{"compound": "the reaction Al(N(CH3)2)2Cl* → Al(N(CH3)2)2* + Cl* on Al/Ru-terminated RuAl(110)", "method": "rev-vdW-DF2", "length of the breaking Al-Cl bond in the transition state [Å]": 2.81, "transition-state imaginary-mode wavenumber with immobile slab atoms, sign dropped [cm⁻¹]": 105, "Q_ads^TS (Bader, net) [e]": 0.09, "zero-point energy contribution to the forward activation barrier [eV]": -0.12}
{"compound": "the reaction AlCpCl2* → AlCpCl* + Cl* on Al-terminated NiAl(100)", "method": "rev-vdW-DF2", "length of the breaking Al-Cl bond in the transition state [Å]": 3.20, "transition-state imaginary-mode wavenumber with immobile slab atoms, sign dropped [cm⁻¹]": 65, "Q_ads^TS (Bader, net) [e]": -3.41, "zero-point energy contribution to the forward activation barrier [eV]": -0.01}
{"compound": "the reaction Al(CH3)2Cl* → Al(CH3)2* + Cl* on Al-terminated θ-CuAl2(001) precovered with 2.2 hfac per nm²", "system": "1.83 nm² cell, hfac: hexafluoroacetylacetonate", "method": "rev-vdW-DF2", "remark": "the layer has a lower arrangement that the search missed; the surface itself rearranges; counts from the reactant's rearranged layer; the top may be too high, as its layer is in a higher form than the reactant's; the search may have missed a lower arrangement of the layer", "length of the breaking Al-Cl bond in the transition state [Å]": 2.93, "transition-state imaginary-mode wavenumber with immobile slab atoms, sign dropped [cm⁻¹]": 114, "Q_ads^TS (Bader, net) [e]": 0.07, "zero-point energy contribution to the forward activation barrier [eV]": -0.02}